{"compound": "gas-phase dissociative electron attachment e⁻ + Sn(hmds)(OH) → Sn(OH)⁻ + hmds", "system": "hmds: bis(trimethylsilyl)amido", "method": "r²SCAN-D4//ωB97X-D3(BJ)", "remark": "not checked against measurements", "0 K thermochemical limit for the reaction [eV]": 2.37}
{"compound": "gas-phase dissociative electron attachment e⁻ + SbMe2(NHtBu) → SbMe(NHtBu)⁻ + CH3", "method": "CCSD(T)//ωB97X-D3(BJ)", "remark": "not checked against measurements", "0 K thermochemical limit for the reaction [eV]": 1.45}